According to PBE, CaTlGa in P-6m2 has a mass per unit volume of 6.79 g/cm^3, a signed distance to the hull of all other phases (positive above) of 45 meV atom⁻¹, a cohesive energy of 2.55 eV atom⁻¹ and a D(E<sub>F</sub>) of 0.20 per eV per atom.